C7Si5Ti2 (R3m), -0.75% biaxial strain in the (0001) plane by MACE-MPA-0 (machine-learned potential) => V/N 11.2 Å^3/atom
Ni2MnTaO6 (R3) by DFT (r2SCAN) => net spin moment 0.40 μ_B/atom
KCN (R3m), at 20 GPa by hybrid DFT (HSE06) => unit cell dimension a 4.588 angstrom, lattice parameter c 6.527 angstrom, mass per unit volume 2.727 g/cc, mean distance to the closest neighbouring atom 1.650 angstrom, minimum first-shell coordination distance d_min of K 2.626 angstrom, maximum distance from K to its first-shell neighbors 2.738 angstrom [measured: KCN (cubic, Fm-3m) at ambient pressure: density = 1.52 g/cm³]
AsBrTe (P3m1) by r2SCAN+rVV10 => me* 0.24 mₑ
Co3FeNi (P21/m), on the lattice of FeCo3Pt by r2SCAN+rVV10 => net spin moment 1.88 μ_B/atom
ordered AsSe1.5S0.5 (Cm), on the lattice of Sb2Se3S by RS-DDH => calculated Eg 0.84 eV
PtSbSe (Pmn21) by PET-OMAD-S (machine-learned potential) => lowest q = 0 optical phonon frequency ν_opt (minus sign if imaginary) 61.15 cm-1
CaO6TeZr (P312) by PET-OMat-S (machine-learned potential) => bulk modulus 91 GPa